Calculated properties

When MoPt2Ni (P4/mmm) is calculated with HSE06, the average DOS within approximately ±0.2 eV of the Fermi level is 0.467 states/eV per atom, the degree of spin polarisation around EF is 81.59 %, the arithmetic mean of the Voigt and Reuss shear moduli is 106.0 GPa, the Young's modulus (Voigt–Reuss–Hill average) is 268.0 GPa, the C11 is 364.6 GPa and the C12 is 156.1 GPa.
We ran r2SCAN+rVV10 on Ti2AuAg3 (P4mm) (on the lattice of Sc2AuAg3) and found that its average DOS within approximately ±0.2 eV of the Fermi level is 0.545 states/eV per atom, its degree of spin polarisation around EF is 36.52 % and its maximum local spin moment is 0.650 μ_B.
When TaMoAuPt (#47) is calculated with r2SCAN+rVV10, the average DOS within approximately ±0.2 eV of the Fermi level is 0.846 states/eV per atom and the average electron speed at the Fermi level is 3.632 10⁵ m/s.
We ran HSEsol on Mn4TlAl (#65) and found that its average DOS within approximately ±0.2 eV of the Fermi level is 0.470 states/eV per atom.
When LaPdPt4 (#65) (constrained to the LaPdNi4 lattice) is calculated with r²SCAN, the average DOS within approximately ±0.2 eV of the Fermi level is 0.563 states/eV per atom.
We ran PBEsol on ScNi2Si2 (#139) and found that its average DOS within approximately ±0.2 eV of the Fermi level is 0.700 states/eV per atom, its arithmetic mean of the Voigt and Reuss shear moduli is 66.43 GPa, its Young's modulus (Voigt–Reuss–Hill average) is 174.6 GPa, its C11 is 228.6 GPa, its C12 is 88.61 GPa and its C13 is 133.6 GPa.
We ran LDA on Ca2Co2BSi (Immm) (-3% biaxial strain in the (100) plane, other dimensions held) and found that its average DOS within approximately ±0.2 eV of the Fermi level is 0.448 states/eV per atom, its strain energy is 21.81 meV/atom and its direction-averaged in-plane stress σip (positive for tension) is -7.490 GPa.
We ran vdW-DF3-opt1 on SnGe2 (#44) and found that its average DOS within approximately ±0.2 eV of the Fermi level is 0.043 states/eV per atom.
When Hf4Al2CB (P-3m1) is calculated with WC, the average DOS within approximately ±0.2 eV of the Fermi level is 0.485 states/eV per atom.
We ran GFN1-xTB (tight binding) on PbSi3CGe3 (Pmm2) (+3.6% biaxial strain in the (100) plane, other dimensions held) and found that its average DOS within approximately ±0.2 eV of the Fermi level is 0.030 states/eV per atom, its strain energy is 28.70 meV/atom and its direction-averaged in-plane stress σip (positive for tension) is 5.444 GPa.
We ran LDA on NiSbO2 (#20) (+3% uniaxial deformation along [100]) and found that its average DOS within approximately ±0.2 eV of the Fermi level is 0.269 states/eV per atom, its degree of spin polarisation around EF is -89.77 % and its maximum local spin moment is 0.867 μ_B.
When Mn4Pd3Fe (#123) is calculated with PBEsol, the average DOS within approximately ±0.2 eV of the Fermi level is 0.669 states/eV per atom, the degree of spin polarisation around EF is 26.56 %, the arithmetic mean of the Voigt and Reuss shear moduli is 73.13 GPa, the Young's modulus (Voigt–Reuss–Hill average) is 190.8 GPa, the C11 is 245.7 GPa and the C12 is 88.03 GPa.
We ran WC on HfC2 (P6/mmm) (on the lattice of HfB2) and found that its average DOS within approximately ±0.2 eV of the Fermi level is 0.310 states/eV per atom and its average electron speed at the Fermi level is 8.068 10⁵ m/s.
When NbPtZn (Cmcm) is calculated with PBEsol, the average DOS within approximately ±0.2 eV of the Fermi level is 0.594 states/eV per atom, the arithmetic mean of the Voigt and Reuss shear moduli is 44.65 GPa, the Young's modulus (Voigt–Reuss–Hill average) is 124.6 GPa, the unscreened plasma energy averaged over polarisation directions is 4.045 eV, the (ρλ)_avg over directions is 13.37 10⁻¹⁶ Ω m² and the ν (Hill average) is 0.396.
When TaW (#11) is calculated with LAK, the average DOS within approximately ±0.2 eV of the Fermi level is 0.802 states/eV per atom and the average electron speed at the Fermi level is 5.031 10⁵ m/s.
When V3Ag4 (#191) is calculated with vdW-DF-cx, the average DOS within approximately ±0.2 eV of the Fermi level is 0.693 states/eV per atom.
When Pt2B3 (#194) is calculated with LDA, the average DOS within approximately ±0.2 eV of the Fermi level is 0.298 states/eV per atom.
When RhPt2Sn2 (P-3m1) (on the lattice of RhPt2Ga2) is calculated with PBEsol, the average DOS within approximately ±0.2 eV of the Fermi level is 0.607 states/eV per atom.
When IrPt2 (#164) is calculated with WC, the average DOS within approximately ±0.2 eV of the Fermi level is 1.528 states/eV per atom and the average electron speed at the Fermi level is 3.914 10⁵ m/s.
We ran r2SCAN-L on FrPtF6 (#166) (under biaxial strain of +1% in the (0001) plane) and found that its average DOS within approximately ±0.2 eV of the Fermi level is 1.593 states/eV per atom, its strain energy is -0.154 meV/atom and its direction-averaged in-plane stress σip (positive for tension) is 0.229 GPa.
When TiAg3 (#194) (+2% (0001) biaxial strain, out-of-plane dimension fixed) is calculated with HSE03, the average DOS within approximately ±0.2 eV of the Fermi level is 0.488 states/eV per atom, the degree of spin polarisation around EF is 20.11 % and the maximum local spin moment is 1.579 μ_B.
We ran r²SCAN on La2NiZn (#38) and found that its average DOS within approximately ±0.2 eV of the Fermi level is 0.893 states/eV per atom and its average electron speed at the Fermi level is 2.476 10⁵ m/s.
When LaPd4Zn (#216) is calculated with optB88-vdW, the average DOS within approximately ±0.2 eV of the Fermi level is 0.416 states/eV per atom.
We ran HSE06 on IrGe (R-3m) and found that its average DOS within approximately ±0.2 eV of the Fermi level is 0.373 states/eV per atom and its average electron speed at the Fermi level is 7.722 10⁵ m/s.
We ran OFR2 on Sc4NbTe4 (#12) (constrained to the Sc4SbTe4 lattice) and found that its average DOS within approximately ±0.2 eV of the Fermi level is 0.487 states/eV per atom.
When TaAu (#123) (constrained to the TaPt lattice) is calculated with WC, the average DOS within approximately ±0.2 eV of the Fermi level is 0.703 states/eV per atom and the average electron speed at the Fermi level is 6.194 10⁵ m/s.
When Ru5Ge (#10) (+2% [010] uniaxial strain, lateral dimensions fixed) is calculated with r²SCAN, the average DOS within approximately ±0.2 eV of the Fermi level is 1.046 states/eV per atom, the strain energy is 6.512 meV/atom and the uniaxial stress (+ tensile, − compressive) is 7.523 GPa.
We ran revTPSS on Cr3Si (Pm-3n) (-1.2% biaxial strain in the (001) plane) and found that its average DOS within approximately ±0.2 eV of the Fermi level is 0.649 states/eV per atom, its strain energy is 6.261 meV/atom and its direction-averaged in-plane stress σip (positive for tension) is -7.603 GPa.
When Mo4ZnC2P (#187) (constrained to the Nb4ZnC2P lattice) is calculated with PBEsol, the average DOS within approximately ±0.2 eV of the Fermi level is 0.516 states/eV per atom.
We ran HSE06 on Ir2CuAl (P4/mmm) and found that its average DOS within approximately ±0.2 eV of the Fermi level is 0.678 states/eV per atom and its average electron speed at the Fermi level is 4.091 10⁵ m/s.
When Au2Ag3 (#139) (at 3 GPa) is calculated with rVV10, the average DOS within approximately ±0.2 eV of the Fermi level is 0.271 states/eV per atom.
We ran SOGGA11 on HfNbV2C4 (#25) (constrained to the HfNbTi2C4 lattice) and found that its average DOS within approximately ±0.2 eV of the Fermi level is 0.469 states/eV per atom.